DFT (r2SCAN) gives PuTcB4 (Pbam) a density of 10.3 g/cm³.